DFT results

C on As's site at the As core of the 90° Shockley partial in GaAs (F-43m) (Burgers vector 1/6⟨112⟩, line along ⟨110⟩, glide plane (111), core structure: glide set, with the double-period reconstruction, one defect per 16.0 Å of line) was studied in r2SCAN, where its distance from C to its nearest atom (in the bulk, charge -1) equals 2.04 Å and its Löwdin charge of C (in the bulk, charge -1) equals -0.75 e.